fluorinated monoclinic HfO2(-111), with 18.3 F per nm², reaction HfBr3* + F* → Hf vacancy + HfFBr3(g) at a top Hf atom (originally bonded to 6 F; already out on the surface, 6.3 Å from its lattice site), in a rebuilt form of the surface, 1.31 nm² cell by HSE06-D3(BJ)//r2SCAN+rVV10 (remark: not checked against measurements; the surface has many rebuilt forms, and lower ones may exist; the surface is metastable, as it has a lower form) -> desorption energy of the volatile etch product 2.64 eV
amorphous ZrF4, reaction Zr(OCH3)3* + F* → Zr vacancy + ZrF(OCH3)3(g) at a top Zr atom (originally bonded to 6 F), 1.39 nm² cell by rev-vdW-DF2//r2SCAN+rVV10 (remark: not checked against measurements; a state may be metastable; one site of one small amorphous model) -> desorption energy of the volatile etch product 3.20 eV
NiF2 (110), reaction Ni(NMe2)* + F* → Ni vacancy + NiF(NMe2)(g) at a top Ni atom (originally bonded to 5 F), 1.20 nm² slab cell by ωB97M-V//r2SCAN+rVV10 (remark: not checked against measurements) -> desorption energy of the volatile etch product 4.59 eV
clean (0001) facet of α-Al2O3, reaction AlCl3(CH3CN)* + 3 H* (on O) → Al vacancy holding 3 H + AlCl3(CH3CN)(g) at a top Al atom (originally bonded to 3 O), 1.37 nm² slab cell by RPBE//r2SCAN+rVV10 (remark: not checked against measurements; a state may be metastable) -> desorption energy of the volatile etch product 1.18 eV
chlorine-terminated m-HfO2(-111) with a Cl surface density of 9.2 nm⁻², reaction Hf(CH3COO)3* + Cl* → Hf vacancy + HfCl(CH3COO)3(g) at a top Hf atom (originally bonded to 4 O and 3 Cl), 1.31 nm² slab cell by HSE06-D3(BJ)//r2SCAN+rVV10 (remark: not checked against measurements; includes the strain of a crowded layer; may include a rearrangement of the surface) -> desorption energy of the volatile etch product 3.67 eV
HfF4 (100), reaction Hf(dmae)* + 3 F* → Hf vacancy + HfF3(dmae)(g) (dmae = 2-dimethylaminoethoxide) at a top Hf atom (originally bonded to 6 F), 1.52 nm² slab cell by ωB97M-V//r2SCAN+rVV10 (remark: not checked against measurements) -> desorption energy of the volatile etch product 4.58 eV
fluorinated rutile SnO2(110), with 9.3 F per nm², reaction Sn(Me2amd)* + 3 F* → Sn vacancy + SnF3(Me2amd)(g) (Me2amd = N,N'-dimethylacetamidinate) at a top Sn atom (originally bonded to 5 O and 1 F), 1.29 nm² cell by RPBE//r2SCAN+rVV10 (remark: not checked against measurements; sensitive to the slab's thickness) -> desorption energy of the volatile etch product 1.21 eV
CdF2(111), reaction Cd(HCOO)* + F* → Cd vacancy + CdF(HCOO)(g) at a top Cd atom (originally bonded to 7 F), 1.50 nm² cell by rev-vdW-DF2//r2SCAN+rVV10 (remark: not checked against measurements; a state may be metastable) -> desorption energy of the volatile etch product 3.69 eV
(01-12) GaF3 at the fivefold site, reaction Ga(N2H4)* + 3 F* → Ga vacancy + GaF3(N2H4)(g) at a top Ga atom (originally bonded to 5 F), 2.01 nm² slab cell by r2SCAN+rVV10 (remark: not checked against measurements) -> desorption energy of the volatile etch product 5.59 eV
LiF (100), reaction Li(acnac)* → Li vacancy + Li(acnac)(g) (acnac = 4-iminopent-2-en-2-olate) at a top Li atom (originally bonded to 5 F), 1.18 nm² slab cell by rev-vdW-DF2//r2SCAN+rVV10 (remark: not checked against measurements) -> desorption energy of the volatile etch product 2.11 eV
AgCl (100), reaction Ag(C2H5)* → Ag vacancy + Ag(C2H5)(g) at a top Ag atom (originally bonded to 4 Cl), 1.81 nm² slab cell by RPBE//r2SCAN+rVV10 (remark: not checked against measurements; a state may be metastable; the whole slab distorted, so it may not be the real surface) -> desorption energy of the volatile etch product 0.81 eV
MgO (100) surface, no adsorbates, reaction Mg(dmae)2* + 2 H* (on O) → Mg vacancy holding 2 H + Mg(dmae)2(g) (dmae = 2-dimethylaminoethoxide) at a top Mg atom (originally bonded to 5 O), 1.41 nm² slab cell by ωB97M-V//r2SCAN+rVV10 (remark: not checked against measurements; a state may be metastable; crowded by its periodic images) -> desorption energy of the volatile etch product 3.61 eV
SnF4(001), reaction SnH4* → Sn vacancy + SnH4(g) at a top Sn atom (originally bonded to 6 F), 1.65 nm² cell by ωB97M-V//r2SCAN+rVV10 (remark: not checked against measurements; a state may be metastable) -> desorption energy of the volatile etch product 2.57 eV
CuCl(110), reaction Cu(N2H4)2* + Cl* → Cu vacancy + CuCl(N2H4)2(g) at a top Cu atom (originally bonded to 3 Cl), 1.60 nm² cell by rev-vdW-DF2//r2SCAN+rVV10 (remark: not checked against measurements; the whole slab distorted, so it may not be the real surface) -> desorption energy of the volatile etch product 2.31 eV
CuBr (110), reaction Cu* + Br* → Cu vacancy + CuBr(g) at a top Cu atom (originally bonded to 3 Br), 1.78 nm² slab cell by HSE06-D3(BJ)//r2SCAN+rVV10 (remark: not checked against measurements; the whole slab distorted, so it may not be the real surface) -> desorption energy of the volatile etch product 3.14 eV
YF3 (010), reaction YBr* + 2 F* → Y vacancy + YF2Br(g) at a top Y atom (originally bonded to 8 F), 1.66 nm² slab cell by RPBE//r2SCAN+rVV10 (remark: not checked against measurements) -> desorption energy of the volatile etch product 3.18 eV
sixfold-coordinated site on the α-AlF3 (01-12) surface, reaction Al(NMe2)* + 2 F* → Al vacancy + AlF2(NMe2)(g) at a top Al atom (originally bonded to 6 F), 1.92 nm² slab cell by HSE06-D3(BJ)//r2SCAN+rVV10 (remark: not checked against measurements) -> desorption energy of the volatile etch product 5.00 eV
fluorinated β-phase Ga2O3(010) with 11.6 F per square nanometre, reaction Ga(NH2)* + 2 F* → Ga vacancy + GaF2(NH2)(g) at a top Ga atom (originally bonded to 3 F and 2 O), 1.37 nm² slab cell by rev-vdW-DF2//r2SCAN+rVV10 (remark: not checked against measurements; the surface is metastable, as it has a lower form) -> desorption energy of the volatile etch product 4.73 eV
alpha-PdCl2(110), reaction Pd(OH)2* → Pd vacancy + Pd(OH)2(g) at a top Pd atom (originally bonded to 4 Cl), 1.55 nm² slab cell by rev-vdW-DF2//r2SCAN+rVV10 (remark: not checked against measurements) -> desorption energy of the volatile etch product 4.75 eV
InF3 (01-12), reaction In(NMe3)* + 3 F* → In vacancy + InF3(NMe3)(g) at a top In atom (originally bonded to 6 F), 1.17 nm² slab cell by rev-vdW-DF2//r2SCAN+rVV10 (remark: not checked against measurements; a state may be metastable) -> desorption energy of the volatile etch product 3.83 eV
β-PbF2(111), reaction Pb(NMe2)* + F* → Pb vacancy + PbF(NMe2)(g) at a top Pb atom (originally bonded to 7 F), 1.35 nm² cell by ωB97M-V//r2SCAN+rVV10 (remark: not checked against measurements; may include a rearrangement of the surface; the vacancy's form may be peculiar to r2SCAN+rVV10) -> desorption energy of the volatile etch product 2.07 eV
MnCl2(10-14), reaction Mn(acnac)2* → Mn vacancy + Mn(acnac)2(g) (acnac = 4-iminopent-2-en-2-olate) at a top Mn atom (originally bonded to 5 Cl), 1.58 nm² cell by ωB97M-V//r2SCAN+rVV10 (remark: not checked against measurements; a structure isn't fully relaxed; another spin state is close in energy) -> desorption energy of the volatile etch product 3.45 eV
(01-12) FeF3 at the fivefold site, reaction Fe(CH3)* + 2 F* → Fe vacancy + FeF2(CH3)(g) at a top Fe atom (originally bonded to 5 F), 1.33 nm² slab cell by r2SCAN+rVV10 (remark: not checked against measurements; its electronic state is in doubt) -> desorption energy of the volatile etch product 4.52 eV
ZnF2 (110), reaction Zn(CF3COO)2* → Zn vacancy + Zn(CF3COO)2(g) at a top Zn atom (originally bonded to 5 F), 1.65 nm² slab cell by ωB97M-V//r2SCAN+rVV10 (remark: not checked against measurements; a state may be metastable) -> desorption energy of the volatile etch product 4.13 eV